| Compound | Symmetry | Case | Functional | Remark | Result |
|---|---|---|---|---|---|
| beta-trisilicon tetranitride | - | Si_N–Oᵢ, charge 0, spin 1/2, on the N site with 3 Si at a mean 1.74 Å, about C1 symmetry, nucleus: N with 3 Si at 1.72 to 1.75 Å, 3.33 Å from the atom with the most spin | HSE06 | this charge is never the stable one | ¹⁴N isotropic hyperfine coupling constant 3.62 MHz; dipolar hyperfine coupling T of ¹⁴N (A∥ = A_iso + 2T) 1.19 MHz; ¹⁴N nuclear quadrupole coupling constant -2.29 MHz; nuclear quadrupole coupling asymmetry η 0.18; spin density integrated over the atom's Voronoi cell 0.031 electrons; atomic s spin population ρ_s (PAW sphere) 0.001 electrons |
| alpha-quartz SiO2 | P3221 | C on O's site next to Ge on Si's site, charge 0, spin 1, about C1 symmetry, nucleus: O with 2 Si at 1.61 to 1.62 Å, 2.78 Å from the atom with the most spin | HSE06 | - | p-orbital spin population in the atom's PAW sphere 0.024 electrons |
| dissociation of adsorbed CH₃NHCHCH₂ into adsorbed CH₃NHCCH₂ and H on Rh(111) | - | - | harmonic transition-state theory on optB88-vdW//rev-vdW-DF2 | the same calculation in rev-vdW-DF2 missed its lab check on barriers | lg(k_fwd/s⁻¹) at 200 °C 6.9; lg(k_fwd/s⁻¹) at 300 °C 8.0; lg(k_fwd/s⁻¹) at 400 °C 8.7; common logarithm of the rate constant of the back reaction in s⁻¹ per site, at 300 °C and unit coverages 7.7; log10 of the probability of reaction per surface impingement from the gas at 300 °C 0.0 |
| (Gd, Sc)-codoped ZrO₂ in the antipolar Pbca structure (6.25% and 6.25% cation substitution, respectively, with compensating vacancies at 3.12% of O sites) | - | σ = 0, single SQS configuration, Zr₂₈Gd₂Sc₂O₆₂ | r2SCAN+rVV10 | - | effective coordination of O atoms 3.4; average first-shell bond length of O 2.148 Å |
| Na₃Hg₂ | P4₂/mnm, #136 | r²SCAN geometry | LAK + Boltzmann transport with a constant relaxation time | the same calculation in r2SCAN missed its lab check on Hall coefficients for a constant mean free path; so anisotropic that a polycrystal's value can lie far from the mean | ordinary low-field Hall coefficient R_H for B ∥ a at 295 K (negative for electrons) -0.008 ×10⁻¹⁰ m³/C; low-field ordinary Hall coefficient R_H at 295 K for B ∥ c -8.71 ×10⁻¹⁰ m³/C; orientation-averaged normal Hall coefficient at 295 K (low field, negative for n-type conduction) -2.91 ×10⁻¹⁰ m³/C |
| the aqueous cleavage of the Si-Si bond of SiH-Si under the dimer of a nine-atom cage cut from Si(100) and capped with H (a cluster model of silicon) by HF | - | 3 further explicit waters, etchant at 1 mol/L, direct path with no adduct | PBE0-D3(BJ)/SMD//B3LYP-D4 | this method missed its lab check; the change with temperature is unreliable; rough, as its top isn't a saddle | log10(k_Eyring/s⁻¹) per bond at 80 °C with 1 mol/L etchant -6.6 |
| the aqueous cleavage of the Si-Si bond of Si(SiH3)2(OH)-SiH3 (a cluster model of silicon) by HF | - | 6 further explicit waters, etchant at 1 mol/L, an alternative to the lowest path found, associative path | r2SCAN-D4/SMD//B3LYP-D4 | this method missed its lab check | Gibbs free energy barrier at 25 °C (largest rise from the reactants or any preceding minimum) 95.3 kJ mol⁻¹ |
| F on O's site in a stack of amorphous HfO2 and amorphous SiO2 between TiN(001) electrodes with 1.7 more O per nm² | - | 11.0 Å from the electrode's outer plane at interface 1 (with the amorphous HfO2) and 1.2 Å from the boundary between the oxides, in the amorphous HfO2, at a site bonded to 3 Hf, 8.6×10¹³ per cm² | LAK | one site in one model | charge state adopted at the electrode's Fermi energy 1 e; number of electrons donated to the metal gate by the defect, Bader partitioning 0.43; Bader charge of the F atom -0.81 e |
| Mg-Ti co-doped wurtzite AlN with 8.33% Mg and 8.33% Ti on the cation sites | - | (0001) film, biaxial strain ε = +1%, one quasi-random cation arrangement in an Al₄₀Mg₄Ti₄N₄₈ cell | r²SCAN | not checked against measurements | static k value perpendicular to the c-axis at fixed strain 8.76; ε_zz (static, z ∥ c) at constant strain 11.30 |
| hydrogen-passivated silicon (001) 2×1 surface with one buried Ge atom just under the reaction site | - | reaction Si3H8(g) + H* → SiH3* + Si2H6(g) (exchange with a surface group; the molecule's Si atom gives one of its own H atoms to the leaving group, and takes the surface's) at a surface Si atom, 2.36 nm² simulation cell | transition-state theory on HSE06-D3(BJ)//r2SCAN+rVV10 | not checked against measurements; a higher saddle may lie on the way; a lower path may exist | base-10 logarithm of the per-site rate (s⁻¹, per free site) of barrier crossing from the gas at 1 Torr and 400 °C -8.7; base-10 logarithm of the per-site rate (s⁻¹, per free site) of barrier crossing from the gas at 1 Torr and 600 °C -6.4; base-10 logarithm of the per-site rate (s⁻¹, per free site) of barrier crossing from the gas at 1 Torr and 800 °C -4.9; base-10 logarithm of the per-site rate (s⁻¹, per free site) of barrier crossing from the gas at 1 Torr and 1000 °C -3.8; log10 of the rate coefficient in s⁻¹ for crossing the barrier out of the adsorbed state at 400 °C -1.4; log10 of the rate coefficient in s⁻¹ for crossing the barrier out of the adsorbed state at 600 °C 1.8 |
| a-WO₃ surface (4.1 OH nm⁻²) representing the native oxide of tungsten | - | tetrakis(dimethylamido)hafnium adsorbed on a full inhibitor layer of (dimethylamino)trimethylsilane (bound by SiMe3(NMe2) + H* → SiC3H9* + C2H7N; 2.7 per nm²), less one molecule per cell,, 1.46 nm² surface unit cell, gas-phase pressure of 10 Pa | transition-state theory on HSE06-D3(BJ)//r2SCAN+rVV10 | not checked against measurements; one patch of a glass that a learned potential made; with estimated vibrations | lg θ_eq for molecular adsorption at 250 °C, with no reactions considered -7.7 |
| wurtzite GaN with Mg on 4.17% of the cation sites and Ta on 2.08% of the cation sites | - | stress-free, one quasi-random Ga45Mg2TaN48 cell | HSE06 | the same calculation in r2SCAN+rVV10 missed its lab check | high-frequency relative permittivity ε_∞ perpendicular to c 5.12; out-of-plane optical dielectric constant (parallel to c) 5.27 |
| m-zirconium(IV) oxide | - | point defect Os_Zr, lowest-energy configuration for each charge state | HSE06 | the supercell may bias an open shell's anisotropy; not checked against measurements | min eig(P_ij), elastic dipole tensor, q = +1, E_F − E_VBM = 0 (positive for expansion) -12.2 eV; median eigenvalue of P_ij for q = +1 and E_F = E_v (positive = lattice expansion) -1.6 eV; highest principal component of the elastic dipole tensor, P_max (charge state +1, Fermi level at the valence band maximum, positive for expansion of the host) 5.3 eV |
| amorphous In-Ga-Zn-O (In:Ga:Zn = 2:1:1) | - | O atom (neighbours In at 2.07 Å (which has 6 O), In at 2.11 Å (5 O), In at 2.12 Å (5 O)), quenched structure 4, no defects, broadening of 1 eV, energy axis shifted so the ZnO peak matches experiment | LAK with a full core hole on r2SCAN geometries | not checked against measurements; a learned potential made the glass | absolute height of the 1st of 4 peaks in the oxygen K-edge absorption spectrum 0.89 Mb; σ_abs at O K-edge peak 2 of 4 0.63 Mb; O K-edge XANES peak cross-section (peak 3 of 4) 0.56 Mb; σ_peak (O K-edge, peak 4 of 4) 0.51 Mb |
| gas-phase reaction Si(SiMe3)(NMe2)3 → Si(NMe2)3 + SiMe3 | - | - | PBE0-D3(BJ) | - | Si-Si distance to the leaving ligand in the reactant 2.360 Å; total Mayer-Wiberg bond order to the leaving ligand 0.85; k_rel (relaxed force constant) of the bond undergoing dissociation 162 N/m; electronic bond dissociation energy without fragment relaxation 327 kJ mol⁻¹ |
| Al₃Ni | Pnma, #62 | disorder due to antisite defects, S_LRO = 0.75, versus 1 for the ordered crystal and 0 for random site occupancy | PBEsol | - | typical nearest-neighbour Ni–Ni separation 3.05 Å; typical shortest Ni–Al distance for each Ni atom 2.38 Å; typical nearest-neighbour Al–Al separation 2.67 Å |
| a C dangling bond (backed by three Si) near the interface of Al2O3 on 4H-SiC(0001) | - | 1.0 Å into the 4H-SiC from interface 2, the C face, (000-1), of 4H-SiC against Al2O3, total charge 0, reaction: C-H → bare C + H in a nearby bond | r²SCAN | one path at one site in one model; the products have a lower arrangement; only H's modes are counted; the same calculation in HSE06 missed its lab check | forward-barrier shift from zero-point motion with hydrogen -0.143 eV; forward-barrier shift from zero-point motion with deuterium -0.101 eV; zero-point vibrational energy correction to the reverse activation barrier, ordinary hydrogen (¹H) -0.134 eV; zero-point energy correction to the reverse barrier for deuterium -0.095 eV; ΔE_ZPE (reaction, H) -0.009 eV; zero-point vibrational energy (ZPVE) correction to the energy of reaction, deuterium case -0.006 eV |
| clean Ru(0001) | - | reaction RuCp2 → C10H9Ru* + H* (by C-H scission; RuCp2 = bis(cyclopentadienyl)ruthenium) at a full inhibitor layer of ethanol (bound by EtOH → C2H5O* + ½ H2; 5.7 per nm²), less one molecule per cell,, 1.57 nm² surface unit cell, gas-phase pressure of 10 Pa | transition-state theory on rev-vdW-DF2//r2SCAN+rVV10 | not checked against measurements; assumes that the H is carried off; from a constrained structure, not a true saddle; the inhibitors move aside, over an unknown barrier; the top may be a constrained point on the way into the layer; with estimated vibrations | log10 of the net turnover frequency in s⁻¹ at 150 °C, neglecting competing reactions 0.2; log10 of the net turnover frequency in s⁻¹ at 250 °C, neglecting competing reactions 0.0; log10 of the net turnover frequency in s⁻¹ at 350 °C, neglecting competing reactions 0.0 |
| gas-phase dissociative ionization e⁻ + APTES → CH3CH2OSi(O)(OCH2CH3)CH2CH2CH2NH2⁺ (rearranged) + C2H5 + 2 e⁻ | - | parent molecule: (3-aminopropyl)triethoxysilane | PBE0-D3(BJ)//ωB97X-D3(BJ) | not checked against measurements | thermochemical threshold E_th(0 K) 7.89 eV |
| WOCl₄* + B* → WOCl₃* + BCl* on W(110) | - | - | harmonic transition-state theory on RPBE//rev-vdW-DF2 | the barrier may be far too high, as the path may not begin at the reactant's lowest pose | 200 °C forward rate constant per site at unit coverages, log10(k/s⁻¹) 5.6; 300 °C forward rate constant per site at unit coverages, log10(k/s⁻¹) 6.9; 400 °C forward rate constant per site at unit coverages, log10(k/s⁻¹) 7.7; common logarithm of the rate constant of the back reaction in s⁻¹ per site, at 300 °C and unit coverages -3.6 |
| gaseous AlMe2(Me-amd) | - | name: (N,N'-dimethylacetamidinato)dimethylaluminium | ωB97X-D3(BJ) | - | Al partial atomic charge (Hirshfeld) 0.49 e; charge per CH3 ligand (Hirshfeld) -0.23 e; Hirshfeld charge on the N,N'-dimethylacetamidinato ligand -0.04 e |
| the reaction Al(CH3CH(CH2)CH3)(Me-amd)* → Al(CH3CH(CH2)CH3)* + Me-amd* on Al-terminated RuAl(100) | - | Me-amd: N,N'-dimethylacetamidinate | harmonic transition-state theory on rev-vdW-DF2 | this method missed its lab check on barriers; a lower minimum than the products' lies just after the saddle | common logarithm of the rate constant of the back reaction in s⁻¹ per site, at 300 °C and unit coverages 10.3 |
| gaseous P(SH)2 | - | name: bis(sulfanyl)phosphorus | binary-encounter-Bethe (BEB) theory on Hartree-Fock orbitals with an ωB97M-V threshold | not checked against measurements | electron-impact ionisation rate coefficient for Maxwellian electrons at kT = 2 eV 6.9e-16 m³/s; electron-impact ionisation rate coefficient for Maxwellian electrons at kT = 3 eV 4.2e-15 m³/s; electron-impact ionisation rate coefficient for Maxwellian electrons at kT = 5 eV 2.2e-14 m³/s; electron-impact ionisation rate coefficient for Maxwellian electrons at kT = 10 eV 9.7e-14 m³/s |
| magnesium-doped wurtzite ZnO (50% of cation sites) | - | (0001) film, biaxial strain ε = +2%, one quasi-random cation arrangement in a Zn₂₄Mg₂₄O₄₈ cell | r2SCAN+rVV10 | this method missed its lab check | high-frequency relative permittivity ε_∞ perpendicular to c 3.43; out-of-plane optical dielectric constant (parallel to c) 3.49 |